DFT results

| formula | system | method | remark | As-H bond distance [Å] | As(adsorbate)-Ru(surface) bond distance [Å] | Δz above the uppermost heavy atom of the adsorbate-free surface [Å] |
|---|---|---|---|---|---|---|
| Ru(0001)-(2×2) with 0.25 ML of O in hcp sites | As atom (bonded to 3 H, and to Ru of the surface) of intact adsorbed AsH3, coverage = 0.99/nm2 | r2SCAN+rVV10 | at best metastable, as a reacted form is lower | 1.51 | 2.44 | 1.3 |